At the PET-MAD-S 1.6 (machine-learned potential) level, Ge3Si3N8 (P-6) shows a volume of 11.3 Å³/atom.